Simulation summary

| crystal | space group | method | result | experiment |
|---|---|---|---|---|
| Hf₄SnGe | P4/mcc | DFT-r2SCAN | ε2 at 0.5 eV excluding the intraband (Drude) term 36; ε2 at 0.75 eV excluding the intraband (Drude) term 28; ε2 at 1 eV excluding the intraband (Drude) term 22; ε2 at 1.25 eV excluding the intraband (Drude) term 22; ε2 at 1.5 eV excluding the intraband (Drude) term 19; ε2 at 2 eV excluding the intraband (Drude) term 15 | - |
| C40 TaSi₂ | - | DFT-r2SCAN | unscreened free-electron (Drude) plasma energy 3.65 eV; unscreened plasma energy (minimum over polarisation directions) 3.34 eV; lowest plasmon excitation energy 21.19 eV; solar energy absorption of an opaque layer 50 %; T_vis of a 10 nm film 19 %; hyperbolic spectral bandwidth Δ(ħω) 0.00 eV | plasma energy = 3.45 eV (optical) |